amorphous Si2N2O, reaction Si-O + NH3 → Si-NH2 + H-O of one molecule with one Si-O bond, at one 1.63 Å bond picked for a low transition state, with the attacked Si bonded to 3 O and 1 N, and the leaving O to 2 Si at an angle of 120° to the bond | r2SCAN+rVV10 (remark: this method missed its lab check on reaction energies; a learned potential made the glass; the attacked bond doesn't fully break) | reaction energy relative to the gas-phase molecule and the pristine glass (negative = exothermic): -0.35 eV
stepped Si(001)-(2×1) with rebonded SB steps, H-terminated except at the reaction site, reaction SiH3* + H* → SiH2* + H2(g) (elimination from an adsorbed fragment; the group's H leaves with the other site's H) at two neighbouring rebonded atoms at a step's foot (Si-SiH3 and Si-H), 4.73 nm² slab cell | r2SCAN+rVV10 (remark: not checked against measurements) | net reaction energy to the desorbed, separated products: 1.23 eV | ΔEr to the adsorbed product state, prior to desorption: 1.17 eV | desorption energy of the gaseous product: 0.06 eV
clean (100) surface of TiN, reaction MoF6 → MoF5* + F* at a full inhibitor layer of pyridine (bound by pyridine → C5H4N* + ½ H2; 4.5 per nm²), lateral cell area: 1.78 nm² | r2SCAN+rVV10 (remark: not checked against measurements) | reaction energy with the products still adsorbed, referenced to the separated reactants: -2.81 eV
reaction of adsorbed TiF4 with adsorbed AlCl3 to give adsorbed AlCl3F and adsorbed TiF3 on Al-terminated γ-TiAl(110) | rev-vdW-DF2 (remark: this method puts whole depositions too far uphill) | reaction energy at infinite separation of the adsorbed species: 0.82 eV
SiH2* → SiH* + H* on the Sc/Si-terminated ScSi(010) surface (lattice constants c < a < b) | r2SCAN+rVV10//rev-vdW-DF2 (remark: not checked against measurements; the program warned about an electronic state) | reaction energy at infinite separation of the adsorbed species: -0.52 eV
the reaction Ru(PhEt)(chd)* → Ru(cyclo[CH2CHCHCHCHCH])(PhEt)* + H* on Ru(10-15), PhEt: ethylbenzene, chd: 1,3-cyclohexadiene | rev-vdW-DF2 (remark: this method puts whole depositions too far uphill; a bond is so stretched that an adsorbate may be little more than its pieces) | reaction energy at infinite separation of the adsorbed species: -0.44 eV
bare Mo(110), reaction Mo(CO)6 → Mo(CO)5* + CO* at a full inhibitor layer of butanethiol (bound by BuSH → C4H9S* + ½ H2; 5.9 per nm²), less one molecule per cell,, 1.54 nm² cell | r2SCAN+rVV10 (remark: not checked against measurements; the inhibitors move aside, over an unknown barrier) | reaction energy with the products still adsorbed, referenced to the separated reactants: -1.66 eV
the reaction CH3I* → CH3* + I* on N-terminated ε-TaN(10-11) | RPBE//rev-vdW-DF2 (remark: not checked against measurements) | reaction energy at infinite separation of the adsorbed species: -2.07 eV